r2SCAN gives N on O's site near the interface of SiO2 on Si(001) (0.3 Å on the Si side of interface 2, site bonded to 2 Si atoms) (remark: one site in one model; one charge is only metastable; includes a wider rearrangement of the stack; its depth differs with its charge; the same calculation in HSE06 missed its lab check) a transition level above valence band of Si (+1/0) of -0.31 eV.
r2SCAN gives O_i close to the Si(001)–HfO2 boundary (0.6 Å into the Si from interface 2, the lower (001) face of Si against HfO2, bonded to 2 Si at charge 0, bonded to 1 Hf + 1 Si at charge -2) (remark: one site in one model; one charge is only metastable; its rebonding leaves an atom further out short of a bond; its depth differs with its charge; the same calculation in HSE06 missed its lab check) a transition level above valence band of Si (0/-2) of 1.09 eV.
r2SCAN gives interstitial C near the interface of HfO2/SiO2 on Si(001) (model 2) (0.1 Å into the amorphous SiO2 from interface 3, the second interface of SiO2 with HfO2, bonded to 2 O + 1 Si at charge +2, bonded to 1 Hf + 1 O + 1 Si at charge -1) (remark: one site in one model; a metastable level in HSE06; includes a wider rearrangement of the stack; not converged with the cell's size; the same calculation in HSE06 missed its lab check) a transition level above valence band of Si (+2/+1) of 0.37 eV and a transition level above valence band of Si (+1/0) of 0.19 eV.
HSE06 gives O on the N site of a two-Si-coordinated N dangling bond near the Si2N2O/Si(001) interface (0.4 angstroms inside the Si2N2O (amorphous) from interface 1) (remark: one site in one model; a metastable level; this method missed its lab check) a transition level above valence band of Si (+2/+1) of 0.50 eV.
TASK predicts that Au_Si + H near the Si4O5N2/Si(001) interface (distance from interface 1 into the Si: 3.4 Å) (remark: one site in one model; not checked against measurements) has a transition level above valence band of Si (0/-1) of 0.59 eV.
HSE06 predicts that an O vacancy near the interface of Hf0.5Zr0.5O2/SiO2 on Si(001) (lower Si(001)/a-SiO2 interface (interface 4), 1.3 Å into the a-SiO2, site bonded to 2 Si) (remark: one site in one model; one charge is only metastable; this method missed its lab check) has a transition level above valence band of Si (+2/0) of -0.37 eV, a transition level below conduction band of Si (+2/0) of 1.49 eV, a transition level above valence band of amorphous Hf0.5Zr0.5O2 (+2/0) of 2.92 eV, a transition level below conduction band of amorphous Hf0.5Zr0.5O2 (+2/0) of 2.39 eV, a transition level above valence band of amorphous SiO2 (+2/0) of 3.43 eV and a transition level below conduction band of amorphous SiO2 (+2/0) of 4.04 eV.